First-principles data

Q: What does r²SCAN+rVV10 give for Cs<sub>2</sub>SeI [I4/mmm, no. 139]?
A: The nearest-neighbour spacing d(Se–Se) is 2.42 Å, the minimum Cs–Se interatomic distance is 3.58 Å and the minimum Cs–I interatomic distance is 3.84 Å.

Task: estimate the r²SCAN+rVV10 result for Rb<sub>2</sub>CuICl<sub>3</sub> [Aea2, no. 41].
Answer: minimum Cu–Cl interatomic distance 2.26 Å, minimum Cu–I interatomic distance 2.75 Å and minimum Rb–Cl interatomic distance 3.29 Å

Q: What does r²SCAN+rVV10 give for Ag<sub>2</sub>PbRuCl<sub>8</sub> (silver lead ruthenium chloride) [P-1, no. 2]?
A: The minimum Ru–Cl interatomic distance is 2.31 Å, the minimum Ag–Cl interatomic distance is 2.55 Å and the minimum Pb–Cl interatomic distance is 2.85 Å.

Task: estimate the r²SCAN+rVV10 result for 6H-PbI2 [P3m1].
Answer: minimum Pb–I interatomic distance 3.24 Å

Task: estimate the DFT-r2SCAN result for the Y-Ga-Sn compound YGaSn<sub>2</sub> [I4/mmm, no. 139].
Answer: nearest-neighbour spacing d(Sn–Sn) 3.11 Å and minimum Y–Ga interatomic distance 3.11 Å

Q: What does DFT-r2SCAN give for IrPt<sub>2</sub>Ge<sub>4</sub> (iridium platinum germanide) [C2/m, no. 12]?
A: The nearest-neighbour spacing d(Ge–Ge) is 2.50 Å, the minimum Ir–Ge interatomic distance is 2.50 Å and the minimum Pt–Ge interatomic distance is 2.50 Å.

Task: estimate the r²SCAN+rVV10 result for C7H5AlCl2O2 [P-1].
Answer: minimum H–C interatomic distance 1.08 Å, minimum C–O interatomic distance 1.27 Å, nearest-neighbour spacing d(C–C) 1.38 Å, minimum Al–O interatomic distance 1.76 Å and minimum Al–Cl interatomic distance 2.11 Å

Q: What does DFT-r2SCAN give for CaLaPd<sub>2</sub>P<sub>2</sub> (calcium lanthanum palladium phosphide) [P6<sub>3</sub>/mmc, no. 194]?
A: The minimum Pd–P interatomic distance is 2.41 Å, the minimum Ca–Pd interatomic distance is 3.08 Å and the minimum La–P interatomic distance is 3.12 Å.

Q: What does r²SCAN+rVV10 give for PtAuSe<sub>4</sub> (platinum gold selenide) [C2/m, no. 12]?
A: The minimum Pt–Se interatomic distance is 2.52 Å and the minimum Au–Se interatomic distance is 2.54 Å.

Task: estimate the r²SCAN+U result for Ba<sub>3</sub>Fe<sub>2</sub>TiO<sub>9</sub> (barium iron titanium oxide) [P-3m1, no. 164].
Answer: minimum Ti–O interatomic distance 1.87 Å, minimum Fe–O interatomic distance 1.89 Å and minimum Ba–O interatomic distance 2.83 Å

Task: estimate the DFT-r2SCAN result for CaCu3Ga2Ru2O12 [C2/m].
Answer: minimum Cu–O interatomic distance 1.91 Å, minimum Ga–O interatomic distance 1.95 Å, minimum Ru–O interatomic distance 1.95 Å and minimum Ca–O interatomic distance 2.59 Å

Task: estimate the DFT-r2SCAN result for V3Fe [Fm-3m].
Answer: minimum V–Fe interatomic distance 2.54 Å and nearest-neighbour spacing d(V–V) 2.54 Å

Task: estimate the r²SCAN+rVV10 result for α-diselenium dibromide.
Answer: nearest-neighbour spacing d(Se–Se) 2.26 Å and minimum Se–Br interatomic distance 2.41 Å

Task: estimate the r²SCAN+U result for CuNiFe<sub>4</sub>O<sub>8</sub> (copper nickel iron oxide) [C2/m, no. 12].
Answer: minimum Fe–O interatomic distance 1.87 Å, minimum Cu–O interatomic distance 1.97 Å and minimum Ni–O interatomic distance 2.06 Å

Q: What does DFT-r2SCAN give for the Nb-Mo compound Nb<sub>10</sub>Mo [C2/m, no. 12]?
A: The minimum Nb–Mo interatomic distance is 2.76 Å and the nearest-neighbour spacing d(Nb–Nb) is 2.77 Å.

Task: estimate the DFT-r2SCAN result for the Ti-Fe-Ga compound Ti<sub>2</sub>Fe<sub>4</sub>Ga<sub>3</sub> [P-3m1, no. 164].
Answer: nearest-neighbour spacing d(Fe–Fe) 2.40 Å, minimum Fe–Ga interatomic distance 2.45 Å and minimum Ti–Fe interatomic distance 2.45 Å